At the rev-vdW-DF2//r2SCAN+rVV10 level, AlCl3 adsorbed on Si(100)-(2×1), with one OH and one H on each dimer, and every OH on the same side of the row (coverage 0.85 per nm², intact) (remark: not checked against measurements; counts from the monomer, though the vapour can be largely dimers) shows an adsorption energy E_ads (negative = exothermic) of -1.84 eV.

At the ωB97M-V//r2SCAN+rVV10 level, RuCp2 adsorbed on bare α-quartz SiO2(0001), closed by siloxane bridges (molecularly adsorbed at 0.70 per nm²) (remark: not checked against measurements) shows an adsorption energy E_ads (negative = exothermic) of -0.52 eV.

According to r2SCAN+rVV10//rev-vdW-DF2, RuO3 adsorbed on Ru(0001) already carrying 9.8 O adatoms per square nanometre (in-plane cell area 1.02 nm²) (remark: the same calculation in rev-vdW-DF2 missed its lab check on clean surfaces) has an E_ads (negative if bound) of -3.96 eV and a coverage-induced change in adsorption energy from the clean surface (positive if weaker) of 1.64 eV.

According to RPA@PBEsol//r2SCAN+rVV10, SiH4 on hydroxylated monoclinic HfO2(-111) with 2.3 terminal and 2.3 bridging OH per nm² (molecularly adsorbed at 0.76 per nm²) (remark: not checked against measurements) has an adsorption energy E_ads (negative = exothermic) of -0.24 eV.

According to rev-vdW-DF2//r2SCAN+rVV10, EtOH adsorbed on bare Si0.5Ge0.5(100), with buckled dimers (p(2×2)) (coverage 0.82 per nm², intact) (remark: the same calculation in r2SCAN+rVV10 missed its lab check; one random arrangement of the alloy) has an adsorption energy E_ads (negative = exothermic) of -1.06 eV.

According to RPBE-D3//r2SCAN+rVV10, atomic H adsorbed on hydroxylated MgO(111), with 13.1 bridging OH per nm² (1.09 adsorbates per nm²) (remark: not checked against measurements; the program warned about an electronic state; a self-trapped state could be lower; the gap nearly closes, so it's sensitive to the cell and method) has an adsorption energy E_ads (negative = exothermic) of -0.54 eV and an adsorption energy using one-half the total energy of free H2 as the zero of 1.75 eV.

According to optB88-vdW//rev-vdW-DF2, AlClI2(ads) on CoAl(110) with Al/Co termination (remark: the same calculation in rev-vdW-DF2 missed its lab check; an adsorbate has partly split; some starts fell apart, so it may be short-lived) has an E_ads (negative if bound) of -3.33 eV and a reaction energy to form it from solid aluminum and gaseous HCl, HI and H2 of -6.38 eV.

At the rev-vdW-DF2 level, HBr on clean CoSi2(111) with a Si-Co-Si trilayer termination (molecularly adsorbed at 0.91 per nm²) (remark: not checked against measurements; at best metastable, as a reacted form is lower in r2SCAN+rVV10) shows an adsorption energy E_ads (negative = exothermic) of -0.23 eV.